DFT results

When O at the Rh(111)/Ti(0001) coincidence interface (lowest-energy interstice, 1 solute/1.00 nm², 16:13 surface cells, 13.9° twist, 1.6% and 1.6% strain in Ti) is calculated with r2SCAN meta-GGA (remark: not checked against measurements; an idealized interface, with no sites tried inside the Ti; a lower structure may exist), the E<sub>seg</sub> relative to an interstitial site in bulk Rh (negative if bound) is -5.73 eV. We ran ωB97M-V//ωB97X-D3(BJ) on gas-phase dissociative attachment (e + RuH(CO)<sub>4</sub> → CO + RuH(CO)<sub>3</sub>⁻) (remark: not checked against measurements) and found that its thermochemical reaction threshold ΔE(0 K) is -0.69 eV. We ran HSE06 on r2SCAN geometries on an In atom (bonded to 6 O at 2.14 to 2.27 Å) in amorphous multicomponent oxide with In, Ga and Zn cations in a mole ratio of 3:1:2 (pristine, quenched model 1) (remark: such values missed their lab check, which had only other elements; a learned potential made the glass) and found that its C_Q (e²qQ/h) of ¹¹⁵In is 119 MHz. When a slab model of the orthorhombic Pca21 Hf<sub>0.5</sub>Zr<sub>0.5</sub>O<sub>2</sub> (011) surface (free-standing, 3 cation layers) (polar axis: c, ordering: alternate Hf and Zr planes, adsorbates: none, face labels: by as-cut polarization) is calculated with HSE06 on r2SCAN+rVV10 geometries (remark: not checked against measurements; the film left that phase as it relaxed, and what it became depends on the search; the k-mesh can miss a band edge), the IP of the P+ surface is 6.85 eV, the ionisation energy at the polarisation's negative face is 8.38 eV, the depth of the conduction band minimum below the vacuum level of the positive polar face is 1.71 eV, the electron affinity (EA) on the face with negative polarisation charge is 3.25 eV and the computed E<sub>g</sub> (counting any surface states) is 5.13 eV. We ran r2SCAN meta-GGA on a Ga atom (bonded to 4 O; 3.56 Å from the defect) at interstitial H (charge +1; as a hydroxyl; nearest metals Ga at 2.5 Å, Ga at 2.7 Å, Ga at 2.8 Å, Ga at 2.8 Å and Ga at 2.8 Å) in a-Ga<sub>2</sub>O<sub>3</sub> (remark: such values missed their lab check; a learned potential made the glass) and found that its ⁷¹Ga quadrupolar coupling constant C_Q is -11.7 MHz and its η (EFG) is 0.67. When IrCp adsorbed on Ir(111) is calculated with rev-vdW-DF2, the shortest Ir_ads–Ir_surf distance is 2.53 angstrom, the longest Ir–C bond in the adsorbed species is 2.24 angstrom and the longest C–C bond in the adsorbed species is 1.44 angstrom. We ran r2SCAN ΔSCF on a complex of N-site C and N-site O in zinc blende boron nitride (charge 0, atom: B with 1 C at 1.52 Å, 2 N at 1.54 Å and 1 O at 1.74 Å, 1.5 Å from the defect) (remark: such values missed their lab check, which had only other elements) and found that its B 1s binding energy shift with respect to the pristine bulk is -0.42 eV, its B 1s BE shift due to initial-state effects, relative to the perfect lattice is -0.39 eV and its screening contribution to the B 1s binding-energy shift with respect to the pristine crystal is -0.03 eV. We ran LAK + Boltzmann transport with a constant mean free path on NaCl-type scandium phosphide (structure optimized with r2SCAN) (remark: not checked against measurements) and found that its Δρ<sub>⊥</sub>/ρ<sub>0</sub> (orbital, averaged over three axes, Bλ = 100 T·nm) is 1.5 %, its Δρ<sub>⊥</sub>/ρ<sub>0</sub> (orbital, averaged over three axes, Bλ = 1000 T·nm) is 83 %, its ordinary (orbital) longitudinal magnetoresistance averaged over three axes at a field–mean-free-path product of 100 T nm is 0.10 % and its ordinary (orbital) longitudinal magnetoresistance averaged over three axes at a field–mean-free-path product of 1000 T nm is 1.5 %. When RuO4 adsorbed on a full inhibitor layer of 3-hexyne (bound by hexyne → C6H9* + ½ H2; 2.7 per nm²) on bare Cu(111) slab (at a gas pressure of 10 Pa, in a 1.48 nm² simulation cell) is calculated with transition-state theory on r2SCAN+rVV10 (remark: not checked against measurements; the inhibitors move aside, over an unknown barrier; with estimated vibrations), the log10 θ<sub>eq</sub> of the intact molecule at 250 °C, neglecting reactions is 0.0. We ran transition-state theory on RPBE//r2SCAN+rVV10 on the etch step (*N)2SiF2 + COF2(g) → (*N)SiF3 + *N(COF) (COF2 breaking the Si-N back bond; once the site has reacted with 1 HF; the site also has a dative bond to *NH2) on (0001) surface of β-Si<sub>3</sub>N<sub>4</sub> terminated by NH<sub>2</sub> (6.0 nm⁻²) and NH (6.0 nm⁻²) (cell area 1.50 nm²) (remark: r2SCAN+rVV10 missed its lab check on barriers) and found that its log10(r/s⁻¹) for barrier crossing per vacant site from the gas at 1 Torr and 25 °C is -32.5, its log10(r/s⁻¹) for barrier crossing per vacant site from the gas at 1 Torr and 250 °C is -18.6 and its log10(r/s⁻¹) for barrier crossing per vacant site from the gas at 1 Torr and 600 °C is -11.0. When the transition state in the aqueous cleavage of the In-O bond of [In(OH)3-OSi(OH)3]⁻ (a cluster model of a silicate of In) by OH⁻ (3 further explicit waters, etchant at 1 mol/L, hydrolysis; at this point: In-O breaks) is calculated with ωB97M-V/SMD//B3LYP-D4 (remark: continuum solvation is poor at so high a charge), the In(central)–O(leaving) Wiberg index is 0.08, the IAO charge on the central In atom is 1.56 e and the IAO charge on the leaving O is -1.07 e. When interstitial H next to interstitial O in alpha-Al2O3 [R-3c] (charge 0, spin 1/2, about C1 symmetry, nucleus: Al with 6 O at 1.84 to 2.06 Å, 1.89 Å from the atom with the most spin) is calculated with HSE06 hybrid DFT (remark: this charge is never the stable one; the isotropic part lacks core polarization), the aluminum-27 A-tensor principal value closest to zero is -11.3 MHz, the intermediate-magnitude principal value of the ²⁷Al hyperfine tensor is -13.4 MHz and the principal ²⁷Al hyperfine coupling of largest magnitude is -14.0 MHz. We ran r2SCAN+rVV10 on the polar Pca2₁ phase of HfO<sub>2</sub> with 9.38 cat.% Ca and compensating vacancies on 4.69% of O sites (zero stress, single Hf<sub>29</sub>Ca<sub>3</sub>O<sub>61</sub> SQS, single domain, axis 1 ∥ long axis, axis 3 ∥ P (fluorite reference)) (remark: not checked against measurements; the polar phase is strongly distorted; a more distorted form of the stress-free polar phase is lower) and found that its piezoelectric coefficient e<sub>33</sub> is -0.15 C m⁻², its piezoelectric coefficient e<sub>31</sub> is 0.85 C m⁻², its piezoelectric coefficient e<sub>32</sub> is -1.06 C m⁻², its piezoelectric coefficient e<sub>15</sub> is 0.43 C m⁻² and its piezoelectric coefficient e<sub>24</sub> is 0.60 C m⁻². We ran LAK on r2SCAN geometries on an O atom (bonded to 1 In and 2 Ga; 2.70 Å from the defect) at an O vacancy (charge +2; the missing O was bonded to 4 Ga; nearest metals Ga at 2.2 Å, Ga at 2.2 Å, Ga at 2.5 Å, Ga at 2.7 Å and Ga at 3.5 Å) in indium gallium oxide (amorphous, 1 In per 5 Ga) (remark: such values missed their lab check; a learned potential made the glass) and found that its C_Q(¹⁷O) is 4.38 MHz. We ran RPBE//rev-vdW-DF2 on Ti(N(CH3)2)2(NH) adsorbed on N/Ti-terminated TiN(100) (remark: the same calculation in rev-vdW-DF2 missed its lab check) and found that its formation energy (reference phases: Ti(s), CH<sub>4</sub>(g), NH<sub>3</sub>(g), H<sub>2</sub>(g)) is 3.27 eV. We ran ωB97M-V/SMD//B3LYP-D4 on Si–O bond scission in Si(OSiH<sub>3</sub>)<sub>2</sub>Cl-OSiH<sub>3</sub>, a molecular model of SiO<sub>2</sub>, via acidic hydrolysis with H<sub>3</sub>O⁺ in water (+3 explicit H2O, 1 M etchant, associative route, 2nd alternative to the lowest route found) (remark: this method missed its lab check; probably too high, as the hydronium must stay beside the bond) and found that its Gibbs free energy of activation ΔG‡ at 25 °C for the greatest climb from the reactants or any previously reached minimum is 123.2 kJ mol⁻¹. We ran HSEsol on a complex of Ga-site Si and antisite Zn on the Ga sublattice in IGZO [No. 10] (cation-ordered cell, minimum-energy defect configuration for every charge state) (remark: the supercell may bias an open shell's anisotropy; not checked against measurements) and found that its algebraically smallest eigenvalue of P<sub>ij</sub>, the elastic dipole tensor, in the +1 charge state with E<sub>F</sub> at the valence-band edge (positive if the crystal expands) is -1.7 eV, its intermediate principal value of the elastic dipole tensor (positive = expansive) for charge state +1, Fermi level at the VBM is -1.5 eV and its largest eigenvalue of the defect force-dipole tensor at charge +1, with the Fermi level at the valence band edge (positive when the defect expands the lattice) is 6.8 eV. We ran LAK ΔSCF on r2SCAN geometries on an O atom (bonded to 3 Al at 1.76 to 1.87 Å; 2.7 Å from the defect's centre; 3.7 Å into the amorphous Al2O3 from the electrode's outer plane) at an O vacancy (1.2 Å outside the electrode's outer plane) in a stack of Mo(110)/amorphous Al<sub>2</sub>O<sub>3</sub>/Mo(110) with an excess of 6.2 O atoms nm⁻² (remark: atoms' shifts narrowly missed their lab check; one small model of the interface; the stack has a lower, rebuilt form) and found that its O 1s chemical shift relative to the same atom in the absence of the defect is 0.01 eV. We ran DFT-LDA on tetragonal (P42/nmc) ZrO2 with Y on 6.25% of the cation sites and compensating vacancies on 1.56% of the O sites (clamped to the polar phase's (111) plane at -3% biaxial strain, in its own lowest orientation, one quasi-random Zr30Y2O63 cell) (remark: not checked against measurements; the tetragonal cell is distorted, and is tetragonal only on average) and found that its shortest pseudocubic lattice parameter is 5.022 angstrom, its median of the three pseudocubic lattice parameters is 5.030 angstrom and its largest of the three pseudocubic cell lengths is 5.112 angstrom. When L21 Rh<sub>2</sub>CuSn is calculated with r2SCAN + Boltzmann transport with electron-phonon scattering (remark: this method missed its lab check), the phonon-limited electrical resistivity at 295 K is 4.64 μΩ cm and the phonon-limited electron mean free path at 295 K, calculated as ρλ divided by the phonon-limited resistivity is 29.0 nm. When the reaction Ru(EtCp)(NC4H4) → C11H12NRu* + H* (by C-H scission; Ru(EtCp)(NC4H4) = (ethylcyclopentadienyl)(pyrrolyl)ruthenium) at a full inhibitor layer of acetic acid (bound by AcOH → C2H3O2* + ½ H2; 7.6 per nm²), less one molecule per cell, on bare Ru(0001) (1.57 nm² cell, gas at 10 Pa) is calculated with transition-state theory on rev-vdW-DF2//r2SCAN+rVV10 (remark: not checked against measurements; assumes that the H is carried off; the top may be a constrained point on the way into the layer; with estimated vibrations), the log10 of the net rate per site in s⁻¹ at 150 °C, ignoring competing reactions is -16.4, the log10 of the net rate per site in s⁻¹ at 250 °C, ignoring competing reactions is -13.6 and the log10 of the net rate per site in s⁻¹ at 350 °C, ignoring competing reactions is -11.6. We ran B2GP-PLYP-D3(BJ)//ωB97X-D3(BJ) on the appearance of Cl⁺ from gaseous WOCl under electron impact (co-products: WO + 2 e⁻) (remark: not checked against measurements; a ground state's spin is unsure) and found that its thermochemical reaction threshold ΔE(0 K) is 17.36 eV. When single V atom on freestanding pristine monolayer GaS is calculated with RPBE on r2SCAN+rVV10 geometries (remark: the same calculation in r2SCAN+rVV10 missed its lab check), the depth of the deepest binding site below the free-atom energy (positive if bound) is 1.87 eV and the ΔE<sub>TS</sub> for atom permeation, referenced to the gas-phase atom is -0.40 eV. When the reaction O-H* + HfCp2Cl2 → O-Hf(C5H5)Cl2* + CpH (HfCp2Cl2 = dichlorobis(cyclopentadienyl)hafnium) on hydroxylated (-111) surface of monoclinic ZrO<sub>2</sub>, with 4.5 bridging OH groups per nm² (at a gas pressure of 10 Pa, in a 1.33 nm² simulation cell) is calculated with transition-state theory on ωB97M-V//r2SCAN+rVV10 (remark: r2SCAN+rVV10 missed its lab check on sticking probabilities; a higher saddle may lie on the way; a lower path may exist; other bonds change too; with estimated vibrations), the log k<sub>b</sub> (base 10, backward reaction, s⁻¹) at 250 °C is 7.4 and the log10 γ (γ = reaction probability per collision) at 250 °C is -3.4. We ran HSE06 hybrid DFT on the polar Pca2₁ phase of ZrO<sub>2</sub> with 6.25 cat.% In and 6.25 cat.% Ta (zero stress, single Zr<sub>28</sub>In<sub>2</sub>Ta<sub>2</sub>O<sub>64</sub> SQS, single domain, axis 1 ∥ long axis, axis 3 ∥ P (fluorite reference)) (remark: not checked against measurements) and found that its elastic constant C<sub>44</sub> is 88 GPa, its elastic constant C<sub>55</sub> is 77 GPa and its elastic constant C<sub>66</sub> is 117 GPa. We ran PBEsol (partly with r2SCAN force constants) + T-matrix and Boltzmann transport on Ga-site Hf in zinc blende gallium arsenide ([defect] = 1×10²⁰ cm⁻³, q = +1, ignoring scattering from mobile carriers) (remark: the same calculation in r2SCAN missed its lab check on dopants that give free carriers; the defect's scattering is probably a little low; from a small supercell, whose images affect the defect strongly) and found that its phonon thermal conductivity at 200 K is 25.2 W/m-K, its phonon thermal conductivity at 400 K is 14.5 W/m-K and its phonon thermal conductivity at 600 K is 10.2 W/m-K. When the gas-phase reaction SnMe(NMe2)3 + HF → SnF(NMe2)3 + CH4 is calculated with r2SCAN-D4//PBE0-D3(BJ) (remark: not checked against measurements; the barrier from the reactants' complex may be much higher), the one-step enthalpic barrier at 298 K, measured from the isolated reactants is 61.6 kJ mol⁻¹. When the reaction AlH2(Cp)* → AlH(Cp)* + H* on Al-terminated Al3Ta(110) is calculated with optB88-vdW//rev-vdW-DF2 (remark: this method puts whole depositions too far uphill), the ΔE<sub>r</sub> (each adsorbed species calculated separately) is 0.78 eV. We ran DD-PBE0 on HSE06 geometries on F on O's site next to a vacancy of O in monoclinic HfO2 [P21/c] (charge -2, spin 1/2, on the O site with 4 Hf at a mean 2.20 Å and the O site with 3 Hf at a mean 2.08 Å, about C1 symmetry, nucleus: Hf with 7 O at 2.06 to 2.23 Å, 3.95 Å from the atom with the most spin) (remark: hardly checked against measurements for such a metal; the orbital term is left out, and may be large; the isotropic part lacks core polarization) and found that its A<sub>iso</sub>(¹⁷⁷Hf) is 21.9 MHz and its ¹⁷⁷Hf anisotropic hyperfine parameter b (A∥ = a + 2b) is -0.80 MHz. We ran DFT (PBEsol) on the polar Pca2₁ phase of ZrO<sub>2</sub> with 6.25 cat.% Ce (lattice-matched to the polar phase's (111) plane under +3% biaxial strain, own minimum-energy orientation, cation disorder from a single Zr<sub>30</sub>Ce<sub>2</sub>O<sub>64</sub> SQS) (remark: not checked against measurements) and found that its relative energy with respect to the ferroelectric Pca2_1 film is 0.0 meV per formula unit. When TiO<sub>2</sub> with a rutile-type crystal structure ((001) film of I-4 symmetry, in-plane lattice interpolated 25% of the way from unstrained to WO<sub>2</sub>, rutile prototype axes a ≤ b) is calculated with r2SCAN+rVV10 (remark: this method missed its lab check; its symmetry isn't settled; r2SCAN+rVV10 missed a lab check of how strain shifts anatase's soft mode; undoped rutile TiO2 comes out much too soft), the soft phonon frequency for polarization along a is 104 1/cm, the soft-mode frequency (E ∥ b) is 104 1/cm, the polar soft-mode frequency ω<sub>SM</sub> along c is 119 1/cm, the a-axis soft-mode contribution normalized to the a-axis ionic dielectric constant is 0.33, the soft-mode share of the b-axis lattice permittivity is 0.33 and the c-axis soft-mode contribution normalized to the c-axis ionic dielectric constant is 0.98. We ran ωB97M-V//ωB97X-D3(BJ) on gaseous WS3 (name: tungsten trisulfide) and found that its S 3p component of the MO emptied upon vertical ionization is 99 % and its root-mean-square orbital radius r<sub>rms</sub> of the electron removed by vertical ionization is 2.3 angstrom.